Computed values

According to r2SCAN+rVV10, In2Se3-up on GaS has a binding energy between the layers of 12.1 meV Å⁻², an interface spacing of 3.65 angstrom and an interfacial dipole of 0.0933 eV.
According to r2SCAN+rVV10, the ZrS₂/WSe₂ vdW heterojunction has a binding energy between the layers of 15.7 meV Å⁻², an interface spacing of 3.37 angstrom and an interfacial dipole of 0.125 eV.
At the r2SCAN+rVV10 level, the MoₓW₁₋ₓTe₂ (x = 0.5)/WS₂ vdW heterojunction shows a binding energy between the layers of 17.5 meV Å⁻², an interface spacing of 3.68 angstrom and an interfacial dipole of -0.0519 eV.
At the r2SCAN+rVV10 level, PtTe2 on PtSSe shows a binding energy between the layers of 14.6 meV Å⁻², an interface spacing of 3.62 angstrom and an interfacial dipole of -0.0537 eV.
According to r2SCAN+rVV10, the SiH/BiTeBr vdW heterojunction has a binding energy between the layers of 6.95 meV Å⁻² and an interface spacing of 2.71 angstrom.
According to r2SCAN+rVV10, the MoO₃/ZrNCl vdW heterojunction (remark: unreliable, as it has next to no gap) has a binding energy between the layers of 8.75 meV Å⁻², an interface spacing of 2.98 angstrom and an interfacial dipole of -0.00821 eV.
At the r2SCAN+rVV10 level, the ZrNBr/HfSeS vdW heterojunction shows a binding energy between the layers of 13.5 meV Å⁻², an interface spacing of 3.42 angstrom and an interfacial dipole of -0.0689 eV.
At the r2SCAN+rVV10 level, the PtTeSe/PtTe₂ vdW heterojunction (remark: unreliable, as it has next to no gap) shows a binding energy between the layers of 15.7 meV Å⁻², an interface spacing of 3.42 angstrom and an interfacial dipole of 0.339 eV.